At the GGA-PBE level, SnGeSi4O12 (space group #5) (-2% biaxial strain in the (001) plane) shows an effective mass of electrons of 0.65 m₀. At the r²SCAN level, CsRbZrF6 (space group P-3m1) (-0.75% uniaxial strain along [1-100]) (remark: doubtful: the result may have an error that comes from the set-up or the analysis) shows an effective mass of electrons of 4.65 m₀. According to rev-vdW-DF2, Ge4Se3S (space group P-1) has an effective mass of electrons of 0.24 m₀. According to DFT-LDA, a freestanding sheet of ZrBr2 (zirconium bromide) (remark: doubtful) has an effective mass of electrons of 0.52 m₀.